| formula | case | theory | result |
|---|---|---|---|
| gaseous S(OtBu)2 | - | PBE0-D3(BJ) | coordination bond length S-O, central atom to ligand 1.627 Å; q(S) of the central atom, IAO 0.61 e; Q_Bader of the central S 1.14 e |
| antipolar orthorhombic (Pbca) HfO2 with Al on 3.12% of the cation sites, Gd on 3.12% of the cation sites and compensating vacancies on 1.56% of the O sites | stress-free, one quasi-random Hf30AlGdO63 cell | r2SCAN+rVV10 | unit-cell volume per cation site 32.99 Å^3 |